Calculations on Ca-Hf co-doped wurtzite AlN with 16.7% Ca and 16.7% Hf on the cation sites ((0001) film, -2% epitaxial strain, one Al32Ca8Hf8N48 SQS supercell) with HSE06 on r²SCAN+rVV10 geometries (remark: this method missed its lab check) yield a calculated band gap Eg (counting any defect levels) of 2.95 eV.
With DFT (r2SCAN), we obtain for monoclinic (P21/c) Hf0.5Zr0.5O2 with Sr on 6.25% of the cation sites and compensating vacancies on 3.12% of the O sites (stress-free, one quasi-random Hf15Zr15Sr2O62 cell) (remark: not checked against measurements) a calculated band gap Eg (counting any defect levels) of 4.28 eV.
Calculations on a parallel bilayer of boron phosphide on MoS2 in AbA Bc stacking (stacking listed bottom to top, anions in uppercase, layers strained to a common in-plane lattice constant) with rev-vdW-DF2 (remark: not checked against measurements) yield a calculated band gap Eg of 0.83 eV.
Calculations on P21/c HfO2 with 12.5% of the cations replaced by Lu and 12.5% by Ta (fully relaxed, single Hf24Lu4Ta4O64 SQS) with DFT (r2SCAN) (remark: not checked against measurements) yield a calculated band gap Eg (counting any defect levels) of 3.84 eV.